Calculated properties

Formula, System, Theory, Remark, "Homogeneous-switching coercive field from the path's steepest slope, forward [MV/cm]", Intrinsic Ec from the steepest slope of the path (backward) [MV/cm]
polar orthorhombic (Pca21) Hf0.5Zr0.5O2 with Zn on 3.12% of the cation sites and compensating vacancies on 1.56% of the O sites, "unstressed, one Zr16Hf15ZnO63 SQS, uniform polarization inversion, polar → tetragonal → reversed polar", r²SCAN, the same calculation in r2SCAN+rVV10 missed its lab check; real films switch at far lower fields, 10.7, 10.0
polar orthorhombic (Pca21) ZrO2 with Gd on 6.25% of the cation sites and compensating vacancies on 1.56% of the O sites, "ε = 0% (biaxial), (001) film, Zr30Gd2O63 SQS supercell, uniform P reversal, spacer and polar layers trading places", GGA-PBEsol, the same calculation in r2SCAN+rVV10 missed its lab check; real films switch at far lower fields, 5.4, 5.4
polar orthorhombic (Pca21) HfO2 with Bi on 12.5% of the cation sites and compensating vacancies on 3.12% of the O sites, "stress-free, one SQS (Hf28Bi4O62), homogeneous switching, polar layers become spacers and spacers become polar", DFT-LDA, the same calculation in r2SCAN+rVV10 missed its lab check; real films switch at far lower fields, 12.3, 4.7
polar o-phase (Pca21) HfO2 containing uncompensated O vacancies at a site concentration of 1.56%, "(111) film at 0% biaxial strain, Hf32O63 cell, uniform polarization reversal with the polar and spacer layers swapping roles", GGA-PBEsol, the same calculation in r2SCAN+rVV10 missed its lab check; another path to the same state is lower; real films switch at far lower fields, 16.8, 14.8